perovskite modification of PbTiO3, (110) film at 0% biaxial strain, space group P1, pseudocubic axes a ≤ b; r²SCAN+rVV10 (remark: not checked against measurements; the cell is polar, so this may be a frozen ferroelectric's response); ionic polarization calculated from formal charges 53.2 μC/cm2
perovskite BaZrO3 with 2 Na for Ba and 1 O vacancy in 8 formula units, lowest arrangement found, stress-free, space group Pmm2, pseudocubic axes a ≤ b ≤ c; r²SCAN+rVV10 (remark: not checked against measurements; the cell is polar, so this may be a frozen ferroelectric's response; includes local shifts around the defects); ionic polarization calculated from formal charges 2.3 μC/cm2
BaZrO3 perovskite (1 Y replacing Zr, 1 H interstitial, 8-f.u. cell), lowest arrangement found, stress-free, space group P1, pseudocubic axes a ≤ b ≤ c; DFT (PBEsol) (remark: not checked against measurements; the cell is polar, so this may be a frozen ferroelectric's response; includes local shifts around the defects); ionic polarization calculated from formal charges 2.4 μC/cm2
perovskite-phase SrZrO3 with 1 tungsten substituted for zirconium and 1 strontium vacancy for every 8 formula units, lowest arrangement found, stress-free, space group P1, pseudocubic axes a ≤ b ≤ c; r²SCAN+rVV10 (remark: not checked against measurements; the cell is polar, so this may be a frozen ferroelectric's response; includes local shifts around the defects); ionic polarization calculated from formal charges 6.9 μC/cm2